Simulation summary

| crystal | symmetry | case | method | remark | result |
|---|---|---|---|---|---|
| gaseous Ir(CO)(PF3) | - | name: carbonyl(trifluorophosphine)iridium | binary-encounter-Bethe (BEB) theory on G0W0 levels//ωB97X-D3(BJ) | not checked against measurements | Maxwellian EII rate coefficient at kT_e = 2 eV 7.5e-16 m³/s; Maxwellian EII rate coefficient at kT_e = 3 eV 4.7e-15 m³/s; Maxwellian EII rate coefficient at kT_e = 5 eV 2.5e-14 m³/s; Maxwellian EII rate coefficient at kT_e = 10 eV 1.1e-13 m³/s |
| In-Ga-Zn oxide (amorphous, 2:1:1 metal atomic ratio) | - | Zn atom (bonded to 4 O; 3.19 Å from the defect) at an O vacancy with one H 2.3 Å away (charge -1; as H on metal; the missing O was bonded to 1 In and 2 Ga; the metals nearest to the vacant site are Ga at 1.7 Å, In at 1.7 Å, Ga at 2.2 Å, Zn at 3.2 Å and In at 3.2 Å) | LAK on r2SCAN geometries | such values missed their lab check; a learned potential made the glass; it may ionize in a larger cell; metals trap two of the electrons, and in HSE06 such forms are almost never as stable as charge +1; the sign means little, as η is near 1 | ⁶⁷Zn quadrupole coupling C_Q (eQV_zz/h) -26.3 MHz |
| sinoite (Si₂N₂O) | - | Mn dopant on a Si site, charge -2, spin 5/2, about C1 symmetry, nucleus: Mn with 1 O at 1.92 Å and 3 N at 1.99 to 2.02 Å, part of the defect and with the most spin | r2SCAN on HSE06 geometries | transition-metal guests' couplings missed their lab check; the orbital term is left out, and may be large | ⁵⁵Mn isotropic hyperfine coupling constant -89.4 MHz; axial hyperfine constant b(⁵⁵Mn) (A∥ = A_iso + 2b) 1.18 MHz |
| F-43m InP with [Sn_P] = 1.2×10²¹ cm⁻³ (6.25% of P sites) | - | ordered doping with neutral centers, lattice parameters constrained to undoped r2SCAN+rVV10 values, excluding spin-orbit coupling | r2SCAN meta-GGA | not checked against measurements; its carriers are neither clearly free nor bound; the valence band edge is ill-defined | calculated in-gap impurity band centroid above the valence band edge 0.15 eV; calculated lower edge of the in-gap impurity band relative to the VBM -0.10 eV; calculated upper edge of the dopant-induced band in the gap with respect to the valence-band maximum 0.42 eV; occupied fraction of the impurity-derived gap states 59 %; proportion of the impurity-induced gap states residing on tin 23 %; projection of the in-gap impurity band onto the atoms adjacent to Sn 20 % |
| clean (101)-oriented anatase-type TiO₂ surface | - | C atom (bonded to O and 2 C) of intact adsorbed acetone, adsorbed at a surface density of 0.86 × 10¹⁴ per cm² | HSE06 ΔSCF on r2SCAN+rVV10 geometries | less sure, as electrons probably drifted into a level that the hole pulls down | C 1s binding energy (referenced to the vacuum level of the adsorbate-free surface, calibrated to one measured line) 294.15 eV |
| In-Ga-Zn oxide (amorphous, 2:3:1 metal atomic ratio) | - | O atom (bonded to 1 In, 1 Ga and 1 Zn; 3.14 Å from the defect) at an O vacancy with one H 2.6 Å away (charge -1; as H on metal; the missing O was bonded to 3 In; the metals nearest to the vacant site are In at 1.5 Å, In at 2.0 Å, In at 2.3 Å, Ga at 3.1 Å and Zn at 3.2 Å) | r2SCAN meta-GGA | such values missed their lab check; a learned potential made the glass; metals trap two of the electrons, and in HSE06 such forms are almost never as stable as charge +1 | ¹⁷O quadrupolar coupling constant C_Q 3.28 MHz; quadrupolar asymmetry parameter ηQ 0.33 |
| an intermediate of the gas-phase ligand exchange ReCl5 + Al(CH3)3 → Re(CH3)Cl4 + Al(CH3)2Cl | - | triplet, with both the old and the new bonds | ωB97X-D3(BJ) | - | S − S(separated reactants) at 298 K and 1 bar -180.0 J/(mol K); net Hirshfeld charge on the first reactant moiety -0.04 e; fragment spin population of reactant 1 1.95 |
| 4H-SiC(0001) with a single hydrogen atom chemisorbed on each first-layer Si atom | - | etch step (*C)SiH3 + *Si-H → *C-*Si + SiH4(g), where the two that stay were already bonded before the step (SiH4 leaving, with a neighbour's H; once the site has reacted with 2 H2), simulation cell of 0.98 nm² | HSE06-D3(BJ)//r2SCAN+rVV10 | r2SCAN+rVV10 missed its lab check on barriers; on the hexagonally stacked one of this polytype's two terraces | activation barrier 1.30 eV; overall Ea (max. rise from any state to a later one, incl. desorption) 1.45 eV |
| AlN | - | defect pair of a Si dopant on an Al site and an Al vacancy, charge +1, spin 3/2, about C1 symmetry, nucleus: N with 3 Al at 1.87 to 1.89 Å, 3.52 Å from the atom with the most spin, mean of 2 alike | HSE06 hybrid DFT | the ground state is unsure | ¹⁴N isotropic hyperfine coupling constant 9.13 MHz; ¹⁴N anisotropic hyperfine constant b (A∥ = a + 2b) 12.4 MHz; ¹⁴N NQCC 5.50 MHz; electric field gradient asymmetry parameter 0.02; integrated spin magnetization in the atom's Voronoi volume 0.826 electrons; s-orbital spin population in the atom's PAW sphere 0.020 electrons |
| bixbyite In₂O₃ | Ia3̄ | Ag dopant on an In site, charge -1, spin 1/2, on the In site with 6 O at a mean 2.19 Å, about C2 symmetry, nucleus: In with 6 O at 2.15 to 2.19 Å, 3.75 Å from the atom with the most spin, mean of 2 alike | HSE06 hybrid DFT | the isotropic part lacks core polarization | indium-115 isotropic HFC constant -14.2 MHz; ¹¹⁵In dipolar hyperfine coupling T (A∥ = A_iso + 2T) 1.59 MHz |
| reactant complex of the gas-phase ligand exchange Sn(N(CH3)2)4 + AlCl3 → Sn(N(CH3)2)3Cl + Al(N(CH3)2)Cl2 | - | singlet spin state | ωB97X-D3(BJ) | - | Sn–N separation for the bond that undergoes scission in the reaction 2.14 Å; tin-nitrogen bond order from Mayer analysis for the bond that the reaction breaks 0.60; Al–Cl separation for the bond that undergoes scission in the reaction 2.13 Å; aluminum-chlorine bond order from Mayer analysis for the bond that the reaction breaks 1.03; d(Sn–Cl) for the bond formed by the reaction 3.41 Å; MBO of the Sn–Cl bond that forms in the reaction 0.12 |
| hydroxylated monoclinic ZrO2(001), with 7.5 bridging OH per nm² | - | Hf atom (in C4H13HfN2O; bonded to 2 N and O, and to 3 O of the surface) of the adsorbed product of the step O-Hf(NMe2)3* + H2O → O-Hf(NMe2)2(OH)* + HNMe2 (earlier: Hf(NMe2)4 binds at O-H and loses NMe2 as HNMe2), coverage 0.93 per nm² | HSE06 ΔSCF on r2SCAN+rVV10 geometries | its lab check passed, but had no case like this; its calibration, in a metal, may not carry over; the product may have lower forms; less sure for a transition metal in a compound | Hf 4f7/2 binding energy (referenced to the vacuum level of the adsorbate-free surface, calibrated to one measured line) 20.67 eV |